DFT results

Q: What does r2SCAN0 give for Sc2SSe2 (Immm) (+3% biaxial strain in the (001) plane)?
A: The calculated lowest direct bandgap is 3.152 eV.

Task: estimate the HSE06 result for KIF₆ (R-3, No. 148).
Answer: calculated lowest direct bandgap 5.209 eV

Task: estimate the DD-RSH-CAM result for Ti₃N₄ (I-43d, No. 220) (keeping the Zr₃N₄ lattice).
Answer: calculated lowest direct bandgap 1.230 eV

Q: What does r2SCAN+D3(BJ) give for NaCdPO₄ (I-4, No. 82) (-3% biaxial strain parallel to (100))?
A: The calculated lowest direct bandgap is 4.306 eV.

Q: What does AM05+SOC give for RaAuSeF (P4/nmm, No. 129) (remark: doubtful: the gap is so narrow that the bands may be crossed or inverted)?
A: The calculated lowest direct bandgap is 0.140 eV.

Q: What does DD-r2SCANH give for AlVO₄ (Cmcm, No. 63)?
A: The calculated lowest direct bandgap is 5.888 eV.

Task: estimate the GLLB-SC result for Tl₂ZrCl₄IBr (Cm, No. 8) (+4.5% biaxial strain parallel to (001)).
Answer: calculated lowest direct bandgap 4.461 eV

Q: What does mTASK give for Sn₂PtS₃Se₃ (Cm, No. 8) (+1% biaxial strain parallel to (001))?
A: The calculated lowest direct bandgap is 1.917 eV.

Task: estimate the RS-DDH result for rock-salt AgCl (Fm-3m) (-1.6% uniaxial strain along [111]).
Answer: calculated lowest direct bandgap 4.995 eV
In experiments on unstrained AgCl (Fm-3m), the smallest direct gap is 5.15 eV (single crystal, direct transition at zone centre).

Q: What does MGGAC give for rhombohedral LiNbO₃ (R3c, No. 161) (+1% biaxial strain parallel to (0001))?
A: The calculated lowest direct bandgap is 4.197 eV.
Experimentally, unstrained LiNbO3 (R3c) has a smallest direct gap of 4.3 eV (single crystal, 298 K, direct transition).

Task: estimate the TPSSh result for GeGaSbSe (P3m1, No. 156).
Answer: calculated lowest direct bandgap 0.786 eV

Q: What does r2SCAN give for CsInBiH (P3m1, No. 156)?
A: The calculated lowest direct bandgap is 0.229 eV.

Task: estimate the GW (G0W0@PBEsol) result for tetragonal scheelite BiVO₄ (-1% biaxial strain parallel to (001)).
Answer: calculated lowest direct bandgap 3.595 eV

Task: estimate the LDA result for BeZnGe₂As₄ (I-4, No. 82).
Answer: calculated lowest direct bandgap 0.704 eV

Task: estimate the HSE06 result for NbCoPb (F-43m).
Answer: calculated lowest direct bandgap 1.588 eV

Task: estimate the PBEsol result for BaBeSiO₄ (Cm, No. 8).
Answer: calculated lowest direct bandgap 4.749 eV

Q: What does DD-PBE0 give for ordered Sc₀.₂₅Ga₀.₂₅Al₀.₅N (P-42m, No. 111)?
A: The calculated lowest direct bandgap is 4.778 eV.

Q: What does mBJ give for Ga₆N₅As (P31m, No. 157)?
A: The calculated lowest direct bandgap is 2.141 eV.

Task: estimate the HISS result for MgSe (R3m, No. 160).
Answer: calculated lowest direct bandgap 4.098 eV
As measured, MgSe (zinc blende, F-43m) has a band gap of 4.05 eV (300 K).

Task: estimate the HSE06 result for CdPb4S5 (Immm).
Answer: calculated lowest direct bandgap 1.261 eV

Q: What does r2SCANh give for AgGaGeSeS₃ (P1, No. 1) (keeping the NaGaGeSeS₃ lattice)?
A: The calculated lowest direct bandgap is 2.685 eV.

Task: estimate the HSE06 result for NaScO2 (I-42d).
Answer: calculated lowest direct bandgap 5.480 eV

Task: estimate the HSE06 result for Mg₅CdS₂Se₄ (P1, No. 1).
Answer: calculated lowest direct bandgap 3.412 eV

Task: estimate the HSE06 result for MgAl2O4 spinel (Fd-3m) (+2% uniaxial strain along [110]).
Answer: calculated lowest direct bandgap 7.011 eV